Simulation summary

Calculations on CaZr2Ni2 in I4/mmm with DFT-HSE06 yield a bulk modulus B<sub>0</sub> of 87 GPa.

Calculations on NbRh<sub>5</sub> in Cmmm, No. 65 (+2.4% (001) biaxial strain) with DFT-PBEsol yield a lowest optical-branch frequency at the BZ center (negative for an imaginary mode) of 126.6 cm⁻¹.

With DFT-r2SCAN, we obtain for O<sub>4</sub>TeZn in P2/c, No. 13 (+3.6% (010) biaxial strain) (remark: without LO-TO splitting) an ω<sub>max</sub>(Γ) of 749 cm⁻¹.

Calculations on MoTa<sub>3</sub> in Cmcm, No. 63 (using the V<sub>3</sub>Mo cell parameters) with BLYP yield a density of electronic states g(E) within roughly 0.2 eV on either side of the Fermi level of 0.708 states/eV per atom.